Computed values

Calculations on one Mg atom on free-standing monolayer 1T-ZrS2 with two S vacancies, one in each face and as close as they can be with r2SCAN+rVV10 (remark: this method missed its lab check; the empty opening is metastable) yield a binding strength at the deepest site, measured from the isolated atom (positive if bound) of 1.75 eV, a ΔE_TS for atom permeation, referenced to the gas-phase atom of -0.17 eV, an energy at the most stable site relative to bulk Mg of 0.06 eV, an E_f of the penetration transition state (μ_Mg = bulk Mg) of 1.64 eV, an energy relative to an adatom on the pristine sheet at its deepest site of 0.25 eV and a transition-state energy for passing through the sheet, relative to an adatom on the pristine sheet of 1.83 eV.
Calculations on an F atom (bonded to Si of the surface; one of 2 alike) of reacted F2 (split into 2 × F (on Si)) on bare Si(100), with buckled dimers (p(2×2)) (coverage 0.85 per nm²) with PBEsol ΔSCF on r2SCAN+rVV10 geometries (remark: other products may be lower) yield an E_B(F 1s) (adsorbate-free surface E_vac = 0, calibrated to one experimental line) of 690.35 eV.
Calculations on the gas-phase dissociative electron attachment e⁻ + ZrF(NMe2) → ZrF⁻ + NMe2 with CCSD(T)//ωB97X-D3(BJ) (remark: not checked against measurements; a ground state's spin is unsure) yield a thermodynamic threshold (T = 0 K) of 2.96 eV.
With r2SCAN meta-GGA, we obtain for self-trapped holes (a peroxide at charge +2) in amorphous Ga2O3 (on atoms within a few Å of an O site at the top of the valence band, originally bonded to Ga at 1.84 Å, Ga at 1.92 Å, Ga at 2.11 Å, Fermi level at the conduction band minimum, against the perfect film) (remark: a learned potential made the glass; not checked against measurements, and a related check on crystals missed; a single hole may be bound too weakly; one site in one model; a lower form of another sort isn't counted; the holes would rather be in the valence band) an E_form, charge state +1 of 2.41 eV.